Nb2PdTe6 in C2/m, monoclinic
functional: r2SCAN+rVV10
interband ε2 (3 eV): 13
interband ε2 (5 eV): 8.1

As2HfSr in R3m, rhombohedral
functional: r2SCAN+rVV10
interband ε2 (3 eV): 7.5
interband ε2 (5 eV): 8.9

Ag4AlIn2 in Cm, monoclinic
functional: DFT-r2SCAN
interband ε2 (0.5 eV): 121
interband ε2 (0.75 eV): 72
interband ε2 (1 eV): 50
interband ε2 (1.25 eV): 33
interband ε2 (1.5 eV): 26
interband ε2 (2 eV): 19

Ta7Ir6 in R-3m
functional: DFT-r2SCAN
interband ε2 (0.5 eV): 106
interband ε2 (0.75 eV): 75
interband ε2 (1 eV): 43
interband ε2 (1.25 eV): 32
interband ε2 (1.5 eV): 30
interband ε2 (2 eV): 26

SrMg4Cu in Pmma
functional: DFT-r2SCAN
interband ε2 (0.5 eV): 86
interband ε2 (0.75 eV): 46
interband ε2 (1 eV): 30
interband ε2 (1.25 eV): 24
interband ε2 (1.5 eV): 25
interband ε2 (2 eV): 17

YbAl2 in Fd-3m
functional: DFT-r2SCAN
interband ε2 (0.5 eV): 96
interband ε2 (0.75 eV): 94
interband ε2 (1 eV): 34
interband ε2 (1.25 eV): 22
interband ε2 (1.5 eV): 21
interband ε2 (2 eV): 20

AgIr2Sc4 in R-3m, rhombohedral
functional: DFT-r2SCAN
interband ε2 (3 eV): 12
interband ε2 (5 eV): 9.8

GaGe2La in P-3m1, trigonal
functional: DFT-r2SCAN
interband ε2 (3 eV): 21
interband ε2 (5 eV): 7.4